MoRu3 [Pmm2] / r2SCAN / mass density: 11.84 g/cm3 / mean nearest-neighbor separation: 2.671 Å / lattice parameter a: 2.745 Å / lattice parameter b: 4.331 Å / c-axis length: 4.707 Å / shortest Ru nearest-neighbor distance: 2.661 Å